Q: What does r²SCAN give for orthorhombic RhNi₂La₄ (space group Fdd2, orthorhombic)?
A: The shortest La–Ni distance is 2.77 angstrom and the shortest La–Rh distance is 2.81 angstrom.

Q: What does r2SCAN+rVV10 give for orthorhombic PbTl₂Br₄ (space group Pbam, orthorhombic)?
A: The mean Bader atomic volume of thallium is 32.2 Å^3, the mean Bader atomic volume of lead is 25.5 Å^3 and the mean Bader atomic volume of bromine is 37.8 Å^3.

Q: What does r2SCAN+rVV10 give for monoclinic MgCe₂Rb₂Se₆ (space group C2/m, monoclinic)?
A: The mean net atomic charge of Rb from Bader analysis is 0.81 e, the mean net atomic charge of Ce from Bader analysis is 1.86 e, the mean net atomic charge of Mg from Bader analysis is 1.69 e and the mean net atomic charge of Se from Bader analysis is -1.17 e.

Task: estimate the r2SCAN+rVV10 result for rhombohedral ErHCl (space group R3̄m, rhombohedral).
Answer: shortest Er–H distance 2.15 angstrom and shortest Er–Cl distance 2.70 angstrom

Q: What does r2SCAN+U+rVV10 give for trigonal Co₂NaRb₃Br₈ (space group P3̄m1, trigonal)?
A: The valence-band hole effective mass within the ab plane is 10 m₀ and the hole effective mass along the c axis is 30 m₀.

Q: What does r²SCAN give for tetragonal RhMnTaTi (space group P4mm, tetragonal)?
A: The shear modulus μ is 70.8 GPa, the E is 192 GPa, the transverse contraction ratio is 0.36, the calculated density is 11.2 g/cc, the K is 222 GPa and the universal elastic anisotropy (AU) is 0.26.

Task: estimate the r2SCAN+rVV10 shifted to the HSE06 gap result for monoclinic Tl₃CmS₃ (space group P2₁/m, monoclinic).
Answer: computed E_onset − Eg 0.66 eV, threshold energy for direct absorption of 10 per micrometer 2.68 eV, absorption coefficient at 589 nm from direct transitions 0.085 per μm and theoretical maximum power conversion efficiency of a 0.5 μm thick solar cell from direct absorption 11.9 %

Task: estimate the r²SCAN result for YInGe (space group Cmcm).
Answer: ε′(633 nm) -0.72 and imaginary dielectric function ε2(633 nm) 29

Q: What does HSE give for SrMnF4 (space group Cmcm)?
A: The computed minimum direct energy gap is 4.50 eV.

Q: What does r2SCAN+U give for monoclinic NiSrF₅ (space group C2/c, monoclinic)?
A: The ΔHf is -2.90 eV/atom.

Q: What does r²SCAN give for monoclinic Zn₅Rh₂Y₄ (space group P2/m, monoclinic)?
A: The single-crystal elastic constant C44 is 34.5 GPa, the single-crystal elastic constant C55 is 21.6 GPa, the single-crystal elastic constant C66 is 18.8 GPa, the single-crystal elastic constant C15 is -3.4 GPa, the single-crystal elastic constant C25 is -0.5 GPa and the single-crystal elastic constant C35 is 1.0 GPa.

Q: What does r²SCAN give for orthorhombic Zn₅NiTi₆ (space group Immm, orthorhombic)?
A: The principal component of the electric field gradient at the nickel site is 1.61 ×10²¹ V/m², the asymmetry parameter of the electric field gradient at Ni is 0.25, the magnitude of the Ni quadrupole coupling constant is 6.31 MHz and the highest-frequency Ni NQR line is 3.19 MHz.

Q: What does r²SCAN give for tetragonal CrMgON (space group P4/mmm, tetragonal)?
A: The free-carrier plasma frequency is 1.33 eV, the root-mean-square Fermi velocity is 1.69 ×10⁵ m/s, the ρλ is 52.9 ×10⁻¹⁶ Ω m², the ħω_p,min is 0.46 eV, the Drude plasma energy (maximum over directions) is 1.59 eV and the ρλ along the most favorable axis is 37.7 ×10⁻¹⁶ Ω m².

Q: What does r²SCAN give for cubic BiAuPdCa (space group F4̄3m, cubic)?
A: The L* value is 82, the a* coordinate in CIELAB color space is -2, the CIE b* is 16 and the CIE 1976 a,b chroma is 16.

Q: What does r²SCAN give for tetragonal AlGa₂Cu₉ (space group P4/mmm, tetragonal)?
A: The occupation n_3d per Cu atom is 9.7, the occupied Cu 3d band centre relative to EF is -3.47 eV, the occupation n_4s per Ga atom is 1.4, the occupied Ga 4s band centre relative to EF is -7.21 eV, the occupation n_4p per Ga atom is 2.8 and the occupied Ga 4p band centre relative to EF is -4.11 eV.

Task: estimate the r²SCAN result for orthorhombic RhCoMg₄La₂ (space group Amm2, orthorhombic).
Answer: normalized volume derivative of the magnetic moment, (V/M)(dM/dV) 1.19 and K 50.6 GPa